Crystal & Symmetry & Theory & Result \\
\hline
Ni3Pd5 & No. 123 & DFT (r2SCAN) & largest atomic magnetic moment 1.08 Bohr magnetons; saturation magnetic polarisation Js 0.48 T; Fermi-level spin polarization magnitude 75 %; min(E_non-FM) − EFM 15 meV per magnetic atom \\
ZnIn2NF5 & No. 31 & r2SCAN+rVV10 & theoretical density 5.66 g/cm³; decomposition energy (negative if stable) 114 meV/atom; cohesive energy per atom 3.86 eV atom⁻¹ \\
CsGa3S5 & P21/c & an independent-particle absorption spectrum (r2SCAN+rVV10, shifted to HSE06's gap) & optical absorption edge taken at α = 1 μm⁻¹ 4.23 eV; long-wavelength birefringence in the independent-particle approximation 0.056; difference in optical absorption threshold between polarizations 0.16 eV; index of refraction n(λ → ∞) at the independent-particle level 2.13; ion-clamped dielectric constant within the independent-particle approximation (IPA) 4.56; calculated absorption onset offset E_onset − Eg 0.21 eV \\
Na2Sn2O3 & No. 199 & r2SCAN+rVV10 & bulk modulus B0 37 GPa \\